Pb₂ZrTiO₆ (space group Pmm2, no. 25), (010) in-plane biaxial strain of +2.25% by DFT-LDA => computed energy gap 2.17 eV
ZrMoSiGe (space group P4/mmm) by BLYP => density of states N(E) averaged over approximately E_F ± 0.2 eV 0.685 states/eV per atom
In₂PAs (space group P4̄m2, no. 115), (001) in-plane biaxial strain of +0.75% by GFN1-xTB (tight binding) => lowest zone-center optical phonon frequency (negative if imaginary) 35.08 cm^-1
MgZn₃S₄ (space group Pm3̄m, no. 221), P = 7.5 GPa by DFT-LDA => mean atomic volume 15.0 Å³/atom